Task: estimate the optB86b-vdW on r2SCAN geometries result for vacancy-assisted cobalt migration in rhodium monosilicide (RhSi) (Pnma, no. 62) (at a Si lattice site with a paired Si vacancy, cell axes ordered b < a < c) (remark: the same calculation in r2SCAN missed its lab check).
Answer: activation energy of diffusion at a fixed vacancy concentration 0.38 eV